When Si9C (space group R3m) is calculated with SevenNet-l3i5 (machine-learned potential) (remark: without LO-TO splitting), the highest Γ-point phonon frequency is 654 cm^-1.
When Ti<sub>6</sub>HfNb<sub>2</sub>In<sub>3</sub> (space group Cmmm, orthorhombic) (biaxially strained by +1.2% in the (001) plane) is calculated with DFT-PBEsol, the cell volume per atom is 18.3 Å^3/atom.
When Hf<sub>2</sub>AlB<sub>6</sub> (space group P6/mmm, hexagonal) is calculated with MS2, the cell volume per atom is 9.4 Å^3/atom.
We ran rVV10 on tellurium dioxide (space group P4<sub>2</sub>/mbc, tetragonal) and found that its lowest zone-center optical phonon frequency (negative if imaginary) is -73.14 cm^-1.
We ran DFT (LDA) on 1T-HfS2 (space group P-3m1) (+1.5% biaxial strain in the (0001) plane, other dimensions held) and found that its lowest zone-center optical phonon frequency (negative if imaginary) is 152.5 cm^-1.
When MgYAg<sub>2</sub> (space group Fm-3m, cubic) is calculated with DFT-PBEsol, the ΔE<sub>f</sub> is -0.33 eV/atom.
When Ge2AsPSe2 (space group P-1) is calculated with DFT (LDA) (remark: doubtful: the gap is so narrow that the bands may be inverted), the m<sub>e</sub>* is 0.14 mₑ.
We ran hybrid DFT (HSE06) on ordered Sn<sub>0.25</sub>Ge<sub>0.125</sub>Si<sub>0.625</sub> (space group Cmm2, orthorhombic) (remark: without LO-TO splitting) and found that its highest Γ-point phonon frequency is 466 cm^-1.
When SrNbO<sub>3</sub> (space group R-3c, rhombohedral) is calculated with DFT (LDA), the density of states N(E) averaged over approximately E<sub>F</sub> ± 0.4 eV is 0.250 states/eV per atom.
We ran PET-MAD-S 1.6 (machine-learned potential) on SrCaPtAu (space group F-43m, cubic) and found that its polycrystalline P-wave velocity is 3.107 km/s, its transverse wave speed c<sub>T</sub> in a polycrystalline solid is 1.586 km/s and its Debye temperature from elastic constants is 183.2 K.
We ran DFT-PBEsol on Ge<sub>3</sub>Sn<sub>6</sub>C (space group R3m, rhombohedral) and found that its cell volume per atom is 27.2 Å^3/atom.
We ran DFT (r2SCAN) on CaNbP (space group P4/nmm, tetragonal) (in the unit cell of CaZrP) and found that its average nearest-neighbor distance is 2.812 Å and its avg. NN distance at the Nb site (8 neighbors) is 2.803 Å.
We ran SCAN+rVV10 on LiMgHgAs (space group F-43m, cubic) and found that its ΔE<sub>f</sub> is -0.47 eV/atom.
We ran DFT (r2SCAN) on ordered Sr<sub>0.5</sub>Ca<sub>0.5</sub>TiN<sub>2</sub> (space group P4mm, tetragonal) and found that its ΔE<sub>f</sub> is -1.62 eV/atom.
We ran PBEsol on HSE06 bands + spin-orbit coupling on zinc silicon nitride (space group R3m, rhombohedral) (at 15 GPa) and found that its direction-averaged μ<sub>e</sub> at 300 K is 307.8 cm2/V·s, its in-plane (basal) electron mobility at 300 K is 343.9 cm2/V·s and its μ<sub>n</sub> (∥ c, T = 300 K) is 235.4 cm2/V·s.
When La<sub>2</sub>Pd<sub>2</sub>GeAs (space group P-6m2, hexagonal) (at 1 GPa) is calculated with DFT (r2SCAN) (remark: without LO-TO splitting), the highest Γ-point phonon frequency is 213 cm^-1.
We ran DFT-PBEsol on Hf2TiV3In2C2 (space group Fmmm) and found that its density of states N(E) averaged over approximately E<sub>F</sub> ± 0.4 eV is 0.829 states/eV per atom, its polycrystalline shear modulus in the Voigt-Reuss-Hill approximation is 81.88 GPa, its E<sub>VRH</sub> is 212.3 GPa, its maximum zone-centre vibrational frequency of the computational cell is 685.2 cm^-1, its Poisson's ratio (Hill) is 0.297 and its polycrystalline P-wave velocity is 5.600 km/s.
When boron monosulfide (space group Fmm2, orthorhombic) is calculated with DD-RSH-CAM, the computed energy band gap is 3.39 eV. In experiments on BS (rhombohedral (r-BS), R-3m), the optical gap is 3.1 eV (powder, absorption onset at 400 nm, p-type, UV-vis absorption).
We ran GLLB-SC on YGaF<sub>6</sub> (space group Fm-3m, cubic) (biaxially strained by -1% in the (001) plane) and found that its computed smallest valence-to-conduction band gap at the same k-point is 12.12 eV.
When Ba<sub>4</sub>P<sub>2</sub>O (space group Cmce, orthorhombic) is calculated with MACE-MPA-0 (machine-learned potential), the cell volume per atom is 32.3 Å^3/atom.
We ran PET-OMAD-S (machine-learned potential) on Nb<sub>3</sub>Mo<sub>5</sub> (space group Im-3m, cubic) and found that its cell volume per atom is 16.0 Å^3/atom.
We ran r2SCAN+rVV10 on GeSeTe (space group C2/m) and found that its lowest zone-center optical phonon frequency (negative if imaginary) is 51.47 cm^-1.
We ran r2SCAN+D3(BJ) on Pd5SnSe2 (space group I4/mmm) (+3% biaxial strain in the (001) plane) (remark: doubtful) and found that its ΔE vs. the undeformed cell is 10.24 meV per atom.
When Zr<sub>2</sub>ZnC (space group P6<sub>3</sub>/mmc, hexagonal) is calculated with DFT-PBEsol, the cell volume per atom is 16.6 Å^3/atom.